Calculated properties

The neutral Mo vacancy (V_Mo) in a sheet of CoTeMoO6 (36-atom simulation cell) was studied in r2SCAN+rVV10 (remark: not the ground state), where its net spin moment of the cell equals 14 μB and its largest spin moment on one atom equals 2.659 μB.
Within SG4, a Mg substitutional on Ca (Mg_Ca) (13-fold site) in tetragonal Ca4In2O (I4_1/amd, no. 141) (substituted fraction x = 1/16) (remark: doubtful: it includes the strain energy of another functional's geometry) is found to have a substitution energy of 0.65 eV.
Within r2SCAN meta-GGA, the (100) surface plane of orthorhombic Ca2Al3 (Fdd2, no. 43) (thickness t = 5.1 Å) is found to have a computed band gap of 0.00 eV.
Within HSE06 hybrid DFT, neutral interstitial Al (Al_i) in orthorhombic In2Ga3Al2Sb7 (Imm2, no. 44) (28-atom simulation cell) is found to have a computed gap between filled and empty levels of 0.000 eV.
Within r2SCAN+rVV10, the neutral Ba vacancy (V_Ba) (site 1 of 2) in trigonal Ba3RuCu2O9 (P-3m1, no. 164) (relative to the pure elements, supercell of 30 atoms) is found to have a defect formation energy of 9.60 eV.
tetragonal MoCuAl4 (I4/mmm, no. 139) was studied in GGA-PBEsol, where its density of states within about 0.4 eV of the Fermi level equals 0.181 states/eV per atom.
Within PET-OMAD-S (machine-learned potential), a neutral Zr-on-Sn antisite in Zr6RuSn2 (P-62m) (27-atom cell, from the pure elements) is found to have a defect formation energy of 1.85 eV.
Within HSE06 hybrid DFT, the (100) surface plane of tetragonal LaIrSn3 (I4mm, no. 107) (thickness t = 9.5 Å) is found to have a computed band gap of 0.00 eV.
Within DFT-LDA, the (110) surface plane of orthorhombic CaLaNiCu (Amm2, no. 38) (thickness t = 8.5 Å) is found to have a density of states within about 0.2 eV of the Fermi level of 0.755 states/eV per atom.
Within r2SCAN+rVV10, a Sb substitutional on Te (Sb_Te) (site 2 of 2) in monoclinic Pt2SSe2Te (Cm, no. 8) (x_Sb = 16.7%) is found to have a density of states within about 0.4 eV of the Fermi level of 0.188 states/eV per atom.
The (101) surface plane of tetragonal Ti3Bi (I4/mcm, no. 140) (thickness t = 11.8 Å) was studied in r2SCAN+D3(BJ)+SOC, where its work function equals 3.95 eV.
rhombohedral Sr3TaNbO8 (R3m, no. 160) was studied in SevenNet-0 (machine-learned potential), where its energy of formation equals -2.93 eV/atom.